{"formula": "an N vacancy with added F near the interface of SiO2 on the polar faces of Al0.25Ga0.75N", "case": "1.3 Å into the Al0.25Ga0.75N from interface 1, the metal face, (0001), of Al0.25Ga0.75N against SiO2", "xc": "HSE", "remark": "one site in one model; the defect moves or rebonds away from this site", "total spin magnetisation in charge state +2 [Bohr magnetons]": 0.00, "F–Al bond length, the shortest bond of the F atom, in charge state +2 [angstrom]": 1.843, "IAO atomic charge of F for the defect in charge state +2 [e]": -0.48}
{"formula": "vacuum-separated ZrO2 (001) slab containing 6 cation planes and constructed from the non-centrosymmetric orthorhombic structure (space group Pca2_1)", "case": "polar axis c, 1×2 cell, with 2 × (OH⁻ added on the positive face and H⁺ added on the negative face), doped with 2 Ga for Zr and 1 O vacancy per 53 Å² cell, dopants in the outermost cation layer at the polarization's negative face", "xc": "r2SCAN+rVV10", "remark": "this method missed its lab check; the doped film is only metastable with the dopants in the middle; includes a rearrangement of a face with the dopants in the middle", "E_seg of Ga from mid-film, negative = favorable [eV per Ga]": -0.812}
{"formula": "non-crystalline In-Ga oxide of metal composition In:Ga = 1:5", "case": "Ga atom (neighbours O at 1.81, 1.87 and 1.88 Å; H at 1.62 Å; nearest metal Ga at 3.09 Å; 1.62 Å from the defect) at an O vacancy holding two H (charge +2; as one H on metal and a hydroxyl; the missing O was bonded to 1 In and 2 Ga; nearest metals Ga at 1.8 Å, Ga at 1.9 Å, In at 2.5 Å, Ga at 3.2 Å and Ga at 3.6 Å)", "xc": "r²SCAN", "remark": "such values missed their lab check; a learned potential made the glass", "C_Q(⁷¹Ga) [MHz]": 14.5, "η (EFG)": 0.87}
{"formula": "clean (110) surface of GaAs", "case": "surface Ga atom (bonded to 3 As, and to N of the adsorbate; 0.3 Å below the adsorbate-free surface's top heavy atom; one of 2 alike) beside intact adsorbed Hf(NMe2)4, coverage 0.74 per nm²", "xc": "PBEsol ΔSCF on r2SCAN+rVV10 geometries", "remark": "its lab check passed, but had no case like this", "gallium 2p3/2 core-electron binding energy shift (ΔCEBE) from the same level in the substrate [eV]": -0.01}
{"formula": "non-crystalline In-Ga oxide of metal composition In:Ga = 2:1", "case": "Ga atom (bonded to 4 O at 1.83 to 1.93 Å), defect-free, quenched sample 4", "xc": "r²SCAN", "remark": "such values missed their lab check; a learned potential made the glass", "C_Q(⁷¹Ga) [MHz]": 23.0, "η (EFG)": 0.53}
{"formula": "gaseous TaCl2Br", "case": "name: bromodichlorotantalum", "xc": "G0W0@ωB97X-D3(BJ)//ωB97X-D3(BJ)", "remark": "not checked against measurements; a ground state's spin is unsure", "binding energy of the occupied level numbered 7 from the HOMO, degenerate sets counted once [eV]": 13.0, "binding energy of the occupied level numbered 8 from the HOMO, degenerate sets counted once [eV]": 13.6, "binding energy of the occupied level numbered 9 from the HOMO, degenerate sets counted once [eV]": 14.5, "binding energy of the occupied level numbered 10 from the HOMO, degenerate sets counted once [eV]": 23.7, "binding energy of the occupied level numbered 11 from the HOMO, degenerate sets counted once [eV]": 25.2}
{"formula": "In-Ga-Zn oxide (amorphous, 1:2:1 metal atomic ratio)", "case": "Ga atom (bonded to 4 O; 3.68 Å from the defect) at an O vacancy holding one H (charge -1; as H on metal; the missing O was bonded to 1 In, 1 Ga and 1 Zn; nearest metals Zn at 1.7 Å, Ga at 1.9 Å, In at 2.6 Å, Ga at 3.0 Å and Ga at 3.4 Å)", "xc": "r²SCAN", "remark": "not checked against measurements; a learned potential made the glass; it may ionize in a larger cell; metals trap two of the electrons, and in HSE06 such forms are almost never as stable as charge +1; without the cell's charged background, about 0.2 eV higher per unit of positive charge; with the core hole its sign may differ", "ΔEB(Ga 1s, initial state) with respect to the pristine-film Ga average [eV]": -0.38, "Ga 1s BE shift (initial state only, same atom, defective minus pristine) [eV]": -0.23}
{"formula": "a Si vacancy with added 2 H near the interface of Si3N4 on Si(001)", "case": "1.2 Å into the Si from interface 1", "xc": "HSE", "remark": "one site in one model", "total spin magnetisation in charge state +1 [Bohr magnetons]": 1, "highest Hirshfeld atomic spin density, on Si, q = +1 [Bohr magnetons]": 0.42}